Calculated properties

At the PBE level, the (0001) ilmenite cadmium metastannate surface (R-3, No. 148) (4.9 Å thick) (remark: doubtful: it includes the strain energy of another functional's geometry) shows a γ_surf of 0.69 J/m².
At the PBE level, the (11-20) trigonal In3AsSb2 surface (P3m1, No. 156) (9.0 Å thick) (remark: doubtful: it includes the strain energy of another functional's geometry) shows a γ_surf of 0.32 J/m².
According to revPBE, a (10-10) slab of rhombohedral MoIr intermetallic (R-3m, No. 166) (6.3 Å thick) (remark: doubtful: it includes the strain energy of another functional's geometry) has a γ_surf of 2.81 J/m².
At the PBEsol level, a (001) slab of orthorhombic platinum cobalt silicide (PtCo2Si6) (Immm, No. 71) (17.1 Å thick) shows a γ_surf of 1.99 J/m².
At the r2SCAN level, a (111) slab of cubic YPb3 intermetallic (Pm-3m, No. 221) (11.3 Å thick) shows a γ_surf of 0.42 J/m².
At the WC level, a (110) slab of orthorhombic Fe2PtPd intermetallic (Pmmm, No. 47) (4.3 Å thick) (remark: doubtful: it includes the strain energy of another functional's geometry) shows a γ_surf of 2.15 J/m².
According to WC, a (110) slab of tetragonal TiAu4 intermetallic (I4/m, No. 87) (9.1 Å thick) (remark: doubtful: it includes the strain energy of another functional's geometry) has a γ_surf of 1.43 J/m².
At the PET-OMAD-S (machine-learned potential) level, a (110) slab of cubic SrHg intermetallic (Pm-3m, No. 221) (11.4 Å thick) shows a γ_surf of 0.44 J/m².
According to PET-MAD-S 1.6 (machine-learned potential), a (100) slab of orthorhombic TiTa intermetallic (Cmmm, No. 65) (9.7 Å thick) has a γ_surf of 2.27 J/m².
At the optB88-vdW level, a (110) slab of tetragonal MnFePdNi intermetallic (P4mm, No. 99) (5.7 Å thick) (remark: doubtful: it includes the strain energy of another functional's geometry) shows a γ_surf of 2.00 J/m².
At the PBE level, the (0001) surface of α-Al2O3 (R-3c) (8.8 Å film) shows a γ_surf of 1.55 J/m². Experiment gives Al2O3 (R-3c) a mean surface energy of 1 J/m² (from equilibrium with liquid nickel, sessile drop).
At the MACE-MPA-0 (machine-learned potential) level, the (010) surface of PdNiSi2 (P21/m) (5.1 Å film) shows a γ_surf of 1.51 J/m².
According to LAK, the (110) CsCl-type rubidium chloride surface (16.5 Å thick) (remark: doubtful: it includes the strain energy of another functional's geometry) has a γ_surf of 0.26 J/m².
At the PBE level, the (100) surface of InGa2PAs2 (I-4m2) (8.1 Å film) (remark: doubtful: it includes the strain energy of another functional's geometry) shows a γ_surf of 0.53 J/m².
According to spline MEAM (force field), the (0001) omega-titanium surface (10.3 Å thick) has a γ_surf of 1.98 J/m². As measured, Ti (P63/mmc) has a mean surface energy of 1.7 J/m².
According to PBE, a (11-20) slab of rhombohedral ZnAl intermetallic (R-3m, No. 166) (8.6 Å thick) has a γ_surf of 0.78 J/m².
According to EAM (force field), the (0001) 4H-metallic silver surface (P63/mmc, No. 194) (16.5 Å thick) has a γ_surf of 0.62 J/m². When Ag (Fm-3m) is measured, the mean surface energy is 1.14 J/m².
At the PBE level, a (111) slab of cubic VPt3 intermetallic (Pm-3m, No. 221) (4.5 Å thick) shows a γ_surf of 1.59 J/m².
According to LDA, the (001) surface of HfWO4 (P21/c) (5.1 Å film) has a γ_surf of 1.23 J/m².
At the PET-OMAD-S (machine-learned potential) level, the (11-20) rhombohedral GaIn4As4Sb surface (R3m, No. 160) (4.3 Å thick) shows a γ_surf of 0.46 J/m².
According to PBEsol, a (100) slab of orthorhombic Ag3Sn intermetallic (Pmmn, No. 59) (9.6 Å thick) has a γ_surf of 0.76 J/m².
According to PBEsol+D3(BJ), the (010) orthorhombic aluminium monoxycarbide surface (Ima2, No. 46) (7.8 Å thick) (remark: doubtful: it includes the strain energy of another functional's geometry) has a γ_surf of 1.91 J/m².
At the LDA level, the (100) tetragonal magnesium antimonate surface (P42/mnm, No. 136) (4.7 Å thick) (remark: doubtful: it includes the strain energy of another functional's geometry) shows a γ_surf of 1.61 J/m².
At the PBE level, the (010) orthorhombic rubidium aluminate surface (Pna21, No. 33) (11.9 Å thick) shows a γ_surf of 1.04 J/m².